DFT results

Crystal & System & Theory & Remark & Energy of the pre-reaction complex relative to the gas-phase molecule and the bare glass [eV] \\
\hline
silicon oxycarbide (amorphous, 9 at% C, 0 at% H, model formula Si42C10O64) & reaction Si-O + CH3OH → Si-OCH3 + H-O of one molecule with one Si-O bond, for one representative 1.67 Å Si–O bond, attacked Si coordinated by 3 O and 1 C, leaving O by 2 Si, Si–O–Si angle 131° & rev-vdW-DF2 on r²SCAN+rVV10 geometries & not checked against measurements; the glass is a bond-switching model; other bonds change too & -0.51 \\